V2ZrMnO8 (I-4m2) was studied in r2SCAN+U, where its net magnetic moment μ equals 0.00 Bohr magnetons per atom.

Within r2SCAN+rVV10, La2CBr2 (P-3m1) is found to have a computed monolayer E_g,dir − E_g of 0.00 eV, a single-layer E_vac − E_VBM (E_vac − E_F for a metal) of 5.57 eV, a vacuum-level shift from one side of a freestanding layer to the other of 0.00 eV, a computed bulk-to-monolayer band-gap widening of 0.06 eV and an areal magnetization of an isolated monolayer of 0 μB per nm².

AuAgNa4P2 (C2/m) was studied in HSEsol, where its formation energy per atom equals -0.44 eV atom⁻¹.

TiUO5 (C2/c) was studied in r2SCAN+rVV10, where its net magnetic moment μ equals 0.00 Bohr magnetons per atom.

Within rev-vdW-DF2, NaSnF3 (R3c) is found to have a density ρ of 3.90 g/cm^3 and an energy above the convex hull of competing phases of 16 meV atom⁻¹.

Within r2SCAN meta-GGA, InTi4C3 (P63/mmc) is found to have a net magnetic moment μ of 0.00 Bohr magnetons per atom.

EuBr2 (Fm-3m) was studied in r2SCAN+U, with Eu²⁺ and U = 5 eV, where its position of the lowest unoccupied 4f level (r2SCAN+U) equals 11.1 eV and its r2SCAN+U energy of the highest occupied 4f state equals 0.7 eV.

TlCsO2 (R-3m) was studied in r2SCAN meta-GGA, where its cell volume per atom equals 18.3 Å³/atom.

Within HSE06+D3, LuOCl (Pmmn) is found to have a cell volume per atom of 20.2 Å³/atom.

Sc4FeCdO8 (F-43m) was studied in r2SCAN+U, where its maximum local magnetic moment equals 3.43 Bohr magnetons, its μ_0M_s equals 0.00 T and its E(lowest non-FM order) − E(FM) equals -1 meV per magnetic atom.

Within diffusion Monte Carlo on cohesion (with LDA's fixed nodes, against r2SCAN+rVV10), monoclinic ZrO2 (P21/c) is found to have a cohesive energy correction ΔE_coh from diffusion quantum Monte Carlo of 0.00 eV atom⁻¹.

Within r2SCAN meta-GGA, NaCl-type RhH is found to have a cell volume per atom of 8.1 Å³/atom.

KVCl3 (P63/mmc) was studied in r2SCAN+rVV10, where its computed min. direct gap equals 2.64 eV.

Within r2SCAN meta-GGA, CrScF6 (R-3) is found to have a cell volume per atom of 13.4 Å³/atom.

VUBa2O6 (Fm-3m) was studied in r2SCAN meta-GGA, where its maximum local magnetic moment equals 1.46 Bohr magnetons and its μ_0M_s equals 0.00 T.

Within r2SCAN meta-GGA, BiLaNa2O4 (P2/c) is found to have a computed min. direct gap of 2.91 eV.